Computed values

Crystal  Case  Theory  Remark  Defect-induced initial-state Ga 2p CLS of a single atom at 5.7 Å from the centre of the defect [eV]
amorphous In₃GaZn₂O₈ with an amorphous Al₂O₃ overlayer  In vacancy with added 2 H (charge +1; 1.5 Å into the amorphous In3GaZn2O8 from the interface; nearest its centre are Zn at 1.3 Å, O at 1.3 Å and H at 1.6 Å) in a stack  PBEsol on HSE06 geometries  atoms' shifts narrowly missed their lab check; one small model of the interface; includes a wider rearrangement of the stack  0.18